Task: estimate the mTASK result for Al<sub>3</sub>Ir (P6<sub>3</sub>/mmc).
Answer: DOS near E<sub>F</sub> (about ±0.4 eV) 0.151 states/eV per atom

Q: What does r²SCAN give for a neutral C interstitial in Ag9Al2Sn (P4/mmm) (24-atom cell)?
A: The DOS near E<sub>F</sub> (about ±0.4 eV) is 0.274 states/eV per atom.

Task: estimate the GGA-PBEsol result for a neutral interstitial H atom in HfAu (P4/nmm) (32-atom cell).
Answer: DOS near E<sub>F</sub> (about ±0.4 eV) 0.464 states/eV per atom

Task: estimate the r2SCAN+D3(BJ) result for P replacing Te (site 1 of 4) in PtSTe (Pm) (1 in 8).
Answer: DOS near E<sub>F</sub> (about ±0.4 eV) 0.246 states/eV per atom

Q: What does r2SCAN+SOC give for Cd replacing Au in AuYLaSi<sub>3</sub> (Fmmm) (1 in 4)?
A: The DOS near E<sub>F</sub> (about ±0.4 eV) is 0.332 states/eV per atom.

Q: What does r²SCAN give for a neutral vacancy on the Zr sublattice in AgAuZrMg (F-43m) (32-atom cell)?
A: The DOS near E<sub>F</sub> (about ±0.4 eV) is 0.531 states/eV per atom.

Task: estimate the GGA-PBEsol result for Ti<sub>10</sub>B<sub>5</sub>CSi<sub>4</sub> (Pm).
Answer: DOS near E<sub>F</sub> (about ±0.4 eV) 0.489 states/eV per atom and Ti<sub>5</sub>C<sub>3</sub>Si<sub>2</sub>–Ti<sub>5</sub>B<sub>3</sub>Si<sub>2</sub> mixing energy (R-3m endmembers as reference) 0.255 meV per atom

Q: What does GGA-PBEsol give for a neutral interstitial Li atom in In<sub>8</sub>P<sub>7</sub>As (Pmmm) (32-atom cell)?
A: The DOS near E<sub>F</sub> (about ±0.4 eV) is 0.441 states/eV per atom.

Task: estimate the r2SCAN+SOC result for CuAgYMg (F-43m).
Answer: DOS near E<sub>F</sub> (about ±0.4 eV) 0.622 states/eV per atom

Task: estimate the vdW-DF2 result for Al substituting for Ti in Ti3Se4 (P63/m) (1 in 12).
Answer: DOS near E<sub>F</sub> (about ±0.4 eV) 0.709 states/eV per atom

Task: estimate the N12 result for Sn replacing As (next to 1 Al and 3 Ga) in AlGa<sub>5</sub>N<sub>3</sub>As<sub>3</sub> (P31m) (1 in 9).
Answer: DOS near E<sub>F</sub> (about ±0.4 eV) 0.176 states/eV per atom

Q: What does v2-sregTM give for Hg replacing Zn in ZnCu<sub>2</sub>Sc<sub>3</sub> (P4/mmm) (1 in 4)?
A: The DOS near E<sub>F</sub> (about ±0.4 eV) is 0.800 states/eV per atom.

Q: What does MN15-L give for rutile vanadium dioxide?
A: The DOS near E<sub>F</sub> (about ±0.4 eV) is 0.425 states/eV per atom, the spin polarization around the Fermi energy is 100 % and the highest spin moment of any atom is 1.256 μB.

Task: estimate the r²SCAN result for B substituting for N in Hf4InGaN2 (P-6m2) (1 in 8).
Answer: DOS near E<sub>F</sub> (about ±0.4 eV) 0.315 states/eV per atom

Q: What does r²SCAN give for Mn replacing Nb in PtNb (P4/mmm) (1 in 16)?
A: The DOS near E<sub>F</sub> (about ±0.4 eV) is 0.606 states/eV per atom, the spin polarization around the Fermi energy is 1.79 %, the net spin magnetic moment per cell is 3.282 μB and the highest spin moment of any atom is 3.876 μB.

Q: What does r2SCAN+rVV10+SOC give for a neutral C vacancy (next to 3 Ta and 3 V) in TaNb3V2C3 (P3m1) (36-atom cell)?
A: The DOS near E<sub>F</sub> (about ±0.4 eV) is 0.587 states/eV per atom.